According to PET-OMat-S (machine-learned potential), Nb5Hf (Cmmm) (lattice fixed to that of TaNb5) has a lowest optical phonon at the zone centre (negative if imaginary) of 101.0 cm⁻¹.

According to r2SCAN+D3(BJ), BiYK2S4 (P2/m) (uniaxial strain ∥ [100]: +1.5%) has a volume of 26.2 Å³/atom.

According to HISS, La4Mg3Ca3 (P2/m) (remark: doubtful: the cells may differ in a second way, such as a distortion that only some of them made, so their differences needn't come from the stated change) has a density of states within about 0.4 eV of the Fermi level of 0.942 states/eV per atom.

At the r2SCAN level, TaLu3O7 (C222_1) (lattice fixed to that of La3TaO7) shows a lowest optical phonon at the zone centre (negative if imaginary) of -84.69 cm⁻¹, a mean electronic relative permittivity of 4.114 and a long-wavelength refractive index (mean over directions) of 2.028.

At the r2SCAN+rVV10 level, SnC2N2Se2 (P-1) shows a density of 3.702 g/cm³, a mean distance to the nearest neighbour of 1.490 Å, a lattice constant a of 5.017 Å, a lattice constant b of 5.806 Å and a mean distance from the Se site to its first shell of neighbours of 1.776 Å.

At the r2SCAN level, GaLaTeSe (Pmc2_1) shows a hole mass (harmonic mean over directions) of 0.256 m_e, a highest zone-centre vibration of the computed cell of 203.4 cm⁻¹ and an energy of mixing from LaGaSe2 and LaGaTe2 in the Pmc21 structure of -0.534 meV/atom.

At the revTPSS level, Pd6InCd2MgSi2 (R3m) shows a density of states within about 0.4 eV of the Fermi level of 0.362 states/eV per atom.

According to r2SCAN+rVV10, Hf3TaS6TeSe (Cm) has a density of states within about 0.4 eV of the Fermi level of 0.344 states/eV per atom.

According to N12-SX, Zn2SnGe2O8 (C2/m) has a computed band gap of 3.91 eV.

At the r2SCAN level, MgSi2O5 (Cmcm) shows a density of 3.513 g/cm³, a mean distance to the nearest neighbour of 1.731 Å, a lattice constant a of 3.188 Å, a lattice constant b of 9.897 Å, a lattice constant c of 9.616 Å and a mean distance from the Si site to its 6 nearest neighbours of 1.877 Å.

At the PET-OMAD-S (machine-learned potential) level, infinite-layer CuSrO2 (+0.8% biaxial strain parallel to (001)) shows a lowest optical phonon at the zone centre (negative if imaginary) of 143.0 cm⁻¹.

At the optPBE-vdW level, Cd2Hg2SeTe3 (Fmm2) shows an energy of formation of -0.27 eV/atom.